DFT results

[rev-vdW-DF2] Si₇C (P3m1), +1.6% uniaxial strain along [11-20] (remark: doubtful: it includes the strain energy of another functional's geometry): elastic strain energy = 2.161 meV atom⁻¹
[DFT-r2SCAN] HfZr₂CN₂ (P3m1): density of states within about 0.4 eV of the Fermi energy = 0.273 states/eV per atom
[SevenNet-l3i5 (machine-learned potential)] SiGe (Imm2): mean atomic volume = 21.9 Å³ per atom
[MACE-MPA-0 (machine-learned potential)] AgSbTe2 (R-3m): heat of formation = -0.12 eV atom⁻¹ [measured: AgSbTe2 (Fm-3m): formation enthalpy = -44.5 kJ/mol (298 K, EMF)]
[DFT-PBE] KCl: ρ = 1.906 g/cm^3, average nearest-neighbor distance = 3.190 Å, unit-cell parameter a = 6.381 Å, avg. NN distance at the K site (6 neighbors) = 3.190 Å [measured: density = 1.99 g/cm³ (300 K), a = 6.29 Å (face-centered cubic, powder)]
[DFT-PBEsol] Ga₄N₃P (P3m1): mean atomic volume = 13.3 Å³ per atom
[DFT-PBE] MoSSe, 2D sheet, +0.8% uniaxial strain in its plane, at right angles to a shortest lattice vector: electron effective mass m* = 0.51 mₑ
[PBE+D3(BJ)-ATM] MgZnAsF (P3m1): lowest q = 0 optical phonon frequency ν_opt (minus sign if imaginary) = -115.5 cm-1
[DFT (LDA)] In₂SiF₆ (Fm3̄m): Hill shear modulus = 4.91 GPa, Young's modulus (Voigt–Reuss–Hill average) = 14.06 GPa, second-order elastic constant C44 = 4.37 GPa, shear sound speed (polycrystalline) = 1.029 km s⁻¹, θ_D from elastic constants = 141.9 K
[PET-OMAD-S (machine-learned potential)] AlAuCa₆ (C2/m): bulk modulus B_0 = 23 GPa
[rev-vdW-DF2] WSnTe₄ (P2/m) (remark: without LO-TO splitting): top zone-centre optical mode = 169 cm-1
[DFT-PBE] Ag₂Cs₂Br₅I (Fmm2) (remark: doubtful): Hill shear modulus = 3.56 GPa, Young's modulus (Voigt–Reuss–Hill average) = 9.74 GPa, Poisson's ratio (Hill) = 0.368, longitudinal sound speed in the polycrystalline material = 1.936 km s⁻¹, shear sound speed (polycrystalline) = 0.884 km s⁻¹, θ_D from elastic constants = 89.21 K
[DFT-PBEsol] half-Heusler TaFeSb (F-43m): bulk modulus B_0 = 195 GPa
[PBE+D3(BJ)] Fe₄AsPCl₂ (P4mm), +3% biaxial strain in the (001) plane: calculated band-gap energy = 0.00 eV
[PET-MAD-S 1.6 (machine-learned potential)] AlGa₃In₂Sb₆ (P3m1): mean atomic volume = 31.0 Å³ per atom
[DFT-PBE] WZrO₄F₂ (Pmmm): heat of formation = -2.64 eV atom⁻¹